Simulation summary

With GGA-PBE, we obtain for AlB2-type vanadium diboride (space group P6/mmm) an elastic constant C33 of 485 GPa, an elastic constant C44 of 224 GPa and an elastic constant C66 of 281 GPa. Calculations on Er (space group P63/mmc) with MS2 yield an elastic constant C33 of 95.4 GPa, an elastic constant C44 of 31.2 GPa and an elastic constant C66 of 31.9 GPa. Measurements on Er (P63/mmc) find a C33 of 85.5 GPa (hcp, single crystal, 298 K, adiabatic) and a C44 of 27.4 GPa (single crystal).